| formula | space group | case | functional | remark | result |
|---|---|---|---|---|---|
| Al3Sc | Pm-3m, cubic | freestanding (110) thin film (t = 0.72 nm), 5 atomic layers, Al-terminated on both sides, ordered O adlayer of 4.2 atoms/nm² on the top surface | r²SCAN | - | height of O above the film's highest atom 0.41 Å; shortest distance from adsorbed O to Al 1.76 Å |
| polar orthorhombic (Pca21) Hf0.75Zr0.25O2 with uncompensated vacancies on 1.56% of the O sites | - | stress-free, one quasi-random Hf24Zr8O63 cell | GGA-PBEsol | not checked against measurements | mean static permittivity (at fixed strain) 23.3; mean optical permittivity 5.45; static permittivity along the long axis a (at fixed strain) 20.7; static permittivity along b (at fixed strain) 25.6; static permittivity along the polar axis c (at fixed strain) 23.5 |
| W(110) (clean surface) | - | reaction pyridine → C5H4N* + H* (by C-H scission), 1.13 nm² supercell | optB88-vdW//r2SCAN+rVV10 | r2SCAN+rVV10 missed its lab check on barriers | activation barrier (from the adsorbed state) 0.75 eV; transition-state energy (relative to the separated reactants) -1.87 eV |
| amorphous indium-zinc oxide (1:3 In:Zn) | - | O atom (bonded to 3 Zn; 3.72 Å from the defect) at interstitial H (charge -1; as a hydroxyl; nearest metals Zn at 2.4 Å, Zn at 2.4 Å, In at 2.5 Å, In at 2.6 Å and Zn at 3.4 Å) | r²SCAN | not checked against measurements; a learned potential made the glass; it may ionize in a larger cell; metals trap two of the electrons, and in HSE06 such forms are almost never as stable as charge +1; without the cell's charged background, about 0.2 eV higher per unit of positive charge; with the core hole its sign may differ | initial-state O 1s binding-energy shift (relative to its element's mean in the defect-free film) -0.85 eV; initial-state O 1s binding-energy shift (relative to the same atom without the defect) -0.35 eV |
| reaction RhCp(CO)2(g) + 5 O2(g) → Rh(s) + 5 CO2(g) + 2 CO(g) + 5/2 H2(g) | - | - | RPBE//rev-vdW-DF2 | this method missed its lab check, putting depositions too far uphill | electronic reaction energy -18.67 eV; reaction free energy with each gas at 1 bar (200 °C) -20.99 eV; reaction free energy with each gas at 1 bar (300 °C) -21.39 eV; reaction free energy with each gas at 1 bar (400 °C) -21.80 eV |
| beta-Ga2O3 | C2/m | Fe on Ga's site, octahedral Ga site, charge +2, 3 unpaired electrons, no free-carrier scattering, 1e20 defects/cm³ | PBEsol (partly with r2SCAN force constants) + T-matrix and Boltzmann transport | the same calculation in r2SCAN missed its lab check on dopants that give free carriers; the defect's scattering is probably a little low; leaves out scattering by the defect's spin or reorientation; the change in the bonds probably reaches beyond the atoms calculated; sensitive to a small gap between the defect's levels | mean phonon-defect scattering rate from the force-constant change alone (1.5 THz) 3.3 ns⁻¹; mean phonon-defect scattering rate from the force-constant change alone (2 THz) 12 ns⁻¹; mean phonon-defect scattering rate from the force-constant change alone (3 THz) 46 ns⁻¹; mean phonon-defect scattering rate from the force-constant change alone (4 THz) 62 ns⁻¹; mean phonon-defect scattering rate from the force-constant change alone (6 THz) 75 ns⁻¹ |
| wurtzite AlN with 8.33% of the anions replaced by P | - | Al48P4N44 cell at its equilibrium lattice parameters | HSE | the same calculation in r2SCAN+rVV10 missed its lab check | electromechanical coupling kt² 6.6 % |
| clean α-Al2O3(0001) surface | - | ordered monolayer of the thiol C2H6S (R-SH → RS* + H*, R = ethyl, H* on a surface anion), 1-molecule cell, 5.11 molecules/nm² | rev-vdW-DF2 | this kind of calculation missed its lab check; such changes were mostly too negative | change in work function on coating (the step in the vacuum level, with no band bending) 0.51 eV |
| Si(111):Cl with one Cl per top Si | - | etch step (*Si)3SiCl + Cl2(g) → (*Si)2SiCl2 + *SiCl (Cl2 breaking the Si-Si back bond), 1.15 nm² surface cell | rev-vdW-DF2//r2SCAN+rVV10 | not checked against measurements; a ligand bridges two atoms, which the equation doesn't show | reaction energy (from the separated reactants to the product) 1.03 eV |
| the aqueous reaction SiF(OSiH3)3 + NH2OH → SiF(ONH2)(OSiH3)2 + SiH3(OH) | - | undissociated molecules at 1 mol/L in pure water, no explicit solvent | DLPNO-CCSD(T)/CBS//B3LYP-D4 plus ωB97M-V/SMD solvation | checked against only a few measurements | Gibbs energy of reaction at 25 °C 20.9 kJ/mol |
| gas-phase ion-pair formation e⁻ + Zr(OiPr)2 → Zr(OiPr)⁺ + OiPr⁻ + e⁻ | - | - | B2GP-PLYP-D3(BJ)//ωB97X-D3(BJ) | not checked against measurements; a ground state's spin is unsure | thermochemical threshold energy at 0 K 9.05 eV |
| amorphous InGaZnO4 of low density (5.24 g/cm³) | - | Zn atom (neighbours O at 1.82, 1.94 and 1.97 Å; nearest metal Ga at 2.67 Å; 1.77 Å from the defect) at an O vacancy (charge +2; the missing O was bonded to 1 Ga and 3 Zn; nearest metals Zn at 1.8 Å, Ga at 2.0 Å, Zn at 2.8 Å, Zn at 2.8 Å and In at 3.5 Å) | LAK ΔSCF on r2SCAN geometries | not checked against measurements; a learned potential made the glass; includes a lasting rearrangement of the glass; without the cell's charged background, about 0.2 eV higher per unit of positive charge | core-level Zn 2p binding-energy shift (relative to its element's mean in the defect-free film) 0.61 eV |
| a free-standing (100) film of 6 cation layers cut from brookite (Pbca) TiO2 | - | indexed on a 9.2 × 5.4 × 5.1 Å cell, with 1 × (3 O replaced by 2 N) on each face per 28 Å² cell | HSE06 on r2SCAN+rVV10 geometries | this method missed its lab check; the k-mesh can miss a band edge | ionisation energy (from the bulk band edge, mean of both faces) 7.37 eV |
| Al3Ni | Pnma | Ni vacancy | GGA-PBEsol | the same calculation in r2SCAN missed its lab check on diffusion in compounds | migration barrier (along b) 2.28 eV; activation energy of diffusion, formation plus migration (along b, stoichiometric crystal at 300 °C) 3.34 eV |
| otherwise clean Si(001)-2×1, with one Ge atom just under the site | - | reaction BH2* → BH* + H* (decomposition of an adsorbed fragment; the group's H moves to a surface Si atom that is three or more bonds from its site, and its B atom bonds to a surface Si atom that is two bonds from its site) at the two atoms of one dimer (Si-BH2 and Si-H), 2.36 nm² cell | r2SCAN+rVV10 | a structure isn't fully relaxed; the surface rearranged as it relaxed | H-Si distance at the transition state (a bond that the reaction forms) 1.68 Å; B-Si distance at the transition state (a bond that the reaction forms) 3.62 Å; B-H distance at the transition state (a bond that the reaction breaks) 1.90 Å; lower bound on the transition state's imaginary frequency 790 cm-1 |
| OH-terminated amorphous SiO2 (4.1 OH/nm²) | - | reaction O-H* + Si(nPr)(OMe)3 → O-Si(nPr)(OMe)2* + MeOH (first ligand exchange), 1.45 nm² surface cell | ωB97M-V//r2SCAN+rVV10 with a CCSD(T) cluster correction | not checked against measurements; one patch of a glass that a learned potential made | adsorption energy before reaction (negative if bound) -1.47 eV; reaction energy (from the separated reactants to the separated products) -0.96 eV; reaction energy (from the separated reactants to the adsorbed products, before desorption) -1.45 eV; desorption energy of the gaseous product 0.50 eV |
| formation of RhH(SiH3)(acac) from Rh(acac) and SiH4 via gas-phase oxidative addition | - | acac: acetylacetonate | PW6B95-D3(BJ)//ωB97X-D3(BJ) | the same calculation in ωB97M-V missed its lab check on transition metals' reaction enthalpies; a ground state's spin is unsure; the bond is only partly broken in the product | reaction enthalpy at 298 K -193.2 kJ/mol |
| bixbyite In2O3 | - | Hf(In), In(C2) site, q = +1 | GGA-PBEsol | - | distance from Hf to O (the 2 nearest O) 2.06 Å; stretching force constant between Hf and O (the 2 nearest O) 7.2 eV/Å²; distance from Hf to O (the 3rd to 4th nearest O) 2.08 Å; stretching force constant between Hf and O (the 3rd to 4th nearest O) 6.8 eV/Å²; distance from Hf to O (the 5th to 6th nearest O) 2.17 Å; stretching force constant between Hf and O (the 5th to 6th nearest O) 3.4 eV/Å² |
| gas-phase dissociation ZnMe(SiCl3) → ZnMe + SiCl3 | - | - | PBE0-D3(BJ)//ωB97X-D3(BJ) | not checked against measurements | bond dissociation energy at 0 K 2.99 eV |
| amorphous In-Ga-Zn oxide (In:Ga:Zn = 1:3:2) | - | In atom (bonded to 5 O; 2.60 Å from the defect) at interstitial H (charge +1; as a hydroxyl; nearest metals Zn at 2.4 Å, Zn at 2.5 Å, In at 2.6 Å, Zn at 2.7 Å and Zn at 3.0 Å) | LAK on r2SCAN geometries | such values missed their lab check, which had only other elements; a learned potential made the glass | quadrupole coupling C_Q of ¹¹⁵In -260 MHz |
| gas-phase reaction BCl3(py) → BCl3 + pyridine | - | py: pyridine | CCSD(T)//PBE0-D3(BJ) | - | bond dissociation enthalpy at 298 K 113.3 kJ/mol |
| carbon at the coincidence-lattice interface of molybdenum (110) with the tantalum-terminated (0001) face of WC-type TaN | - | 1 solute per 1.05 nm², 15:14 surface unit cell match, twist angle 0.4°, TaN strain 1.4% and -0.7% | RPBE | the same calculation in r2SCAN missed its lab check; an idealized interface, with no sites tried inside the TaN | Rice-Wang change in the work of separation per solute atom (negative if embrittling) (solute on the TaN fracture surface) 0.32 eV |
| TaN | P-6m2 | free-standing 1.3 nm thick (0001) film, 9 atomic layers, both faces Ta-terminated, 300 K, current along [11-20], by projection on atomic spheres | r²SCAN | magnetic here, unlike the bulk, perhaps spuriously; functionals differ widely on its moments; another spin state competes | share of the ballistic conductance (layer 1 from the top, Ta) 42.8 %; share of the ballistic conductance (layer 2 from the top, N) 1.4 %; share of the ballistic conductance (layer 3 from the top, Ta) 4.3 %; share of the ballistic conductance (layer 4 from the top, N) 0.3 %; share of the ballistic conductance (layer 5 from the top, Ta) 2.6 % |
| W native oxide, modeled as a-WO3 with 4.1 OH/nm² | - | reaction BuSH → SBu* + H* (by S-H scission; BuSH = butanethiol), 1.46 nm² supercell | rev-vdW-DF2//r2SCAN+rVV10 | not checked against measurements; one patch of a glass that a learned potential made | reaction energy (from the separated reactants to the adsorbed products) -0.31 eV |
| α-PbO2-type polymorph of TiO2 with 2 substitutional Si (Ti site) per 8 TiO2 units | - | quasi-random site occupation (one cell), zero-stress geometry | LDA | the same calculation in r2SCAN+rVV10 missed its lab check; these methods wrongly put other TiO2 phases below rutile; the α-PbO2-type cell's phonons weren't tested | energy relative to the rutile phase -42.8 meV per formula unit |
| gaseous Ir(Me-amd)(cod) | - | name: (1,5-cyclooctadiene)(N,N'-dimethylacetamidinato)iridium | binary-encounter-Bethe (BEB) theory on Hartree-Fock orbitals with an ωB97M-V threshold | not checked against measurements; Hartree-Fock's electronic state may differ from DFT's | electron-impact ionization rate coefficient (Maxwellian electrons, kT = 2 eV) 1.9e-15 m³/s; electron-impact ionization rate coefficient (Maxwellian electrons, kT = 3 eV) 1.1e-14 m³/s; electron-impact ionization rate coefficient (Maxwellian electrons, kT = 5 eV) 6.1e-14 m³/s; electron-impact ionization rate coefficient (Maxwellian electrons, kT = 10 eV) 2.9e-13 m³/s |
| diamond-cubic Ge | - | interstitial fluorine diffusion, path: the lowest for long-range travel, charge -1 | HSE | the same calculation in r2SCAN missed its lab check | migration volume (positive if pressure raises the barrier) 2.7 Å³; slope of the migration barrier with tensile biaxial strain in the (001) plane -16 meV/%; slope of the migration barrier with tensile strain under uniaxial stress along [110] (minimum over orientations) -39 meV/%; slope of the migration barrier with tensile strain under uniaxial stress along [110] (maximum over orientations) 23 meV/% |
| scandium-doped wurtzite AlN (16.7% of cation sites) | - | stress-free, Al40Sc8N48 SQS supercell, one configuration | r2SCAN+rVV10 | - | longitudinal sound speed along c at open circuit 9.89 km/s |
| reaction Mo((CH3)3CN)2* → Mo(CH3C(CH2)(CH3)N)((CH3)3CN)* + H* on Mo(110) | - | - | r2SCAN+rVV10//rev-vdW-DF2 | this method puts whole depositions too far uphill; a ligand is bound by another atom than usual | reaction energy (each species adsorbed separately) -0.75 eV |
| SbI3 in the solid state | - | molecular crystal in the R-3 structure, primitive cell of 2 formula units | rev-vdW-DF2 | this method missed its lab check on differences between like compounds; probably too high, as the crystal has no thermal expansion or disorder; the crystal's bond lengths may be wrong, to judge by measurements | sublimation entropy at 298 K and 1 bar 186 J/(mol K) |
| amorphous In-Ga-Zn oxide (In:Ga:Zn = 4:2:3) | - | Ga atom (bonded to 4 O; 3.76 Å from the defect) at an O vacancy holding two H (charge 0; as two H on metals; the missing O was bonded to 2 In and 2 Ga; nearest metals Ga at 1.7 Å, Ga at 2.2 Å, In at 2.4 Å, In at 2.4 Å and Zn at 3.6 Å) | HSE06 on r2SCAN geometries | such values missed their lab check; a learned potential made the glass | quadrupole coupling C_Q of ⁷¹Ga -6.5 MHz |
| tetragonal (P42/nmc) Hf0.5Zr0.5O2 doped with 3.12 at.% Ce (cation basis) | - | stress-free, Zr16Hf15CeO64 SQS supercell, one configuration | r²SCAN | the same calculation in r2SCAN+rVV10 missed its lab check | energy relative to the polar Pca21 phase 49.5 meV per formula unit |